Simulation summary

We ran RPBE//rev-vdW-DF2 on HN(CH$_3$)$_2$ adsorbate on the aluminum-terminated (001) face of θ-CuAl$_2$ (remark: the same calculation in rev-vdW-DF2 missed its lab check on binding energies) and found that its G$_{ads}$ (harmonic), 10 Pa, 200 °C is 0.74 eV, its G$_{ads}$ (harmonic), 10 Pa, 300 °C is 0.99 eV and its G$_{ads}$ (harmonic), 10 Pa, 400 °C is 1.24 eV.

When C on N's site next to O on N's site in wurtzite AlN in P63mc (in its lowest form at each charge) is calculated with r2SCAN (remark: not checked against measurements), the charge-state +1 relaxation volume, Fermi level pinned to the valence band edge is 3.1 Å3, the defect relaxation volume in charge state +1 at E$_F$ = E$_{CBM}$ is 9.8 Å3, the biaxial strain coefficient of the formation energy ((001) plane, tensile strain positive) in charge state +1, Fermi energy at the valence-band maximum is -23 meV/%, the strain derivative of the defect formation energy for uniaxial stress along [100] (tensile strain positive), charge state +1, E$_F$ at the VBM, minimum over defect orientations is -14 meV/% and the maximum strain derivative of the defect formation energy over orientations, uniaxial tension along [100], charge state +1, Fermi level at the VBM is -1 meV/%.

When a vacant Hf site in ordered Hf$_{0.5}$Zr$_{0.5}$O$_2$ in Pc (polar orthorhombic phase, Hf and Zr in alternate (001) planes, charge -3, spin 1/2, about C1 symmetry, nucleus: Zr with 7 O at 2.03 to 2.31 Å, 4.14 Å from the atom with the most spin) is calculated with DD-PBE0 on HSE06 geometries (remark: this charge is never the stable one; the isotropic part lacks core polarization), the axial hyperfine parameter b of ⁹¹Zr (defined by A∥ = a + 2b) is -3.45 MHz.

When a C interstitial in alpha-aluminium fluoride in R$\bar{3}$c is calculated with G₀W₀@r2SCAN + r2SCAN relaxation energies (remark: a lower state may be missing; an unsure finite-size correction; the host's gap may be too narrow; not converged with the cell's size; not checked against measurements), the E(2+/+) - E$_{VBM}$ is 6.29 eV.

When the 24 Zn atoms in a-InGaZnO$_4$ obtained at a quenching rate of 3 K ps⁻¹ (pristine, quenched model 4) is calculated with r2SCAN (remark: not checked against measurements; a learned potential made the glass), the initial-state Zn 1s XPS shift (std. dev. over atoms) is 0.28 eV, the most negative Zn 1s core-level binding-energy shift from the average (initial-state approximation) is -0.62 eV and the maximum ΔE$_B$(Zn 1s) (initial-state, relative to the atoms' mean) is 0.39 eV.

We ran rev-vdW-DF2//r2SCAN+rVV10 on the reaction [C4H7O2]* + Ru(EtCp)2 → EtCp* + [C4H7O2]Ru(EtCp) (Ru(EtCp)2 = bis(ethylcyclopentadienyl)ruthenium) at a full inhibitor layer of butanoic acid (bound by nPrCOOH + OH* → C4H7O2* + H2O; 3.4 per nm²) on amorphous SiO2 with 4.1 OH per nm² (1.45 nm² cell) (remark: not checked against measurements; a higher saddle may lie on the way; from a constrained structure, not a true saddle; one patch of a glass that a learned potential made; the slab has a lower form) and found that its E$_{TS}$ − E(separated reactants) is 3.17 eV and its ΔE‡ (from the adsorbed state) is 3.97 eV.

We ran HSE06 on an O vacancy near the interface of Si4O5N2 on Si(001) (3.4 Å into the amorphous Si4O5N2 from interface 2, at a site bonded to 2 Si) (remark: one site in one model; shallow levels aren't counted) and found that its stable charge state throughout the Si band gap is 0.00 e.

We ran HSE06 on a Si atom (bonded to 3 N at 1.69 to 1.73 Å and 1 O at 1.81 Å; 0.0 Å from the defect's centre; 2.0 Å into the amorphous Si3N4 from the interface) at a Si dangling bond (backed by three N) (charge +1; 2.0 Å into the amorphous Si3N4 from the interface) in a stack of model 2 of the SiO$_2$/Si$_3$N$_4$ interface (remark: one small model of the interface) and found that its ground-state intrinsic atomic orbital (IAO) charge on the silicon atom is 1.56 e.

We ran RPBE//rev-vdW-DF2 on the (100) surface of rhodium silicide (RhSi) in Pnma (outer planes as cut: Si/Si/Rh/Rh at depths of 0.0/0.7/1.7/1.8 Å, axes: 5.6 × 3.1 × 6.4 Å) (remark: not checked against measurements) and found that its surface energy γ (at mid-range chemical potentials) is 2.13 J/m².

We ran PBEsol on Zn on Ta's site in Ta in Im-3m (remark: this method missed its lab check) and found that its elastic dipole P, with P$_{ij}$ = P δ$_{ij}$ (positive for expansion of the host) is -4.1 eV.

When the gas-phase dissociative electron attachment e⁻ + ZrCl2(OMe) → ZrCl(OMe)⁻ + Cl is calculated with CCSD(T)//ωB97X-D3(BJ) (remark: not checked against measurements), the thermodynamic threshold (T = 0 K) is 4.23 eV.

We ran RPBE//rev-vdW-DF2 on HBr/γ-TiAl(110) (Al-terminated) (remark: the same calculation in rev-vdW-DF2 missed its lab check) and found that its E$_{ads}$ (negative if bound) is -0.01 eV.

When the reaction [C4H9S]* + MoO2Cl2 → Cl* + [C4H9S]MoO2Cl at a full inhibitor layer of butanethiol (bound by BuSH → C4H9S* + ½ H2; 6.1 per nm²), less one molecule per cell, on bare Cu(111) (1.48 nm² cell) is calculated with rev-vdW-DF2//r2SCAN+rVV10 (remark: not checked against measurements; the top may be a constrained point on the way into the layer), the E$_{TS}$ − E(separated reactants) is -0.42 eV.

When an In atom (bonded to 6 O at 2.12 to 2.33 Å) in amorphous InZnO_x (In/Zn = 1/1) (pristine, quenched model 1) is calculated with HSE06 on r2SCAN geometries (remark: such values missed their lab check, which had only other elements; a learned potential made the glass), the quadrupole coupling constant C_Q of ¹¹⁵In is 216 MHz.

We ran PBEsol (partly with r2SCAN force constants) + T-matrix and Boltzmann transport on an O interstitial in cubic aluminum antimonide (charge state -2, free-carrier scattering neglected, defect concentration 1 × 10²⁰ cm⁻³) (remark: the same calculation in r2SCAN missed its lab check on dopants that give free carriers; the defect's scattering is probably a little low) and found that its relative decrease in lattice thermal conductivity κ$_L$ at 300 K is 59 % and its Δ(1/κ) at 300 K is 36 m K/kW.

We ran r2SCAN+rVV10 on H2S adsorbed on bare monoclinic HfO2(001) (coverage 0.95 per nm², intact) (remark: the surface is metastable, as it has a lower form; at best metastable, as a reacted form is lower in r2SCAN+rVV10) and found that its Bader net charge on the adsorbed molecule or its fragments is 0.05 e and its VL shift upon adsorption is -0.33 eV.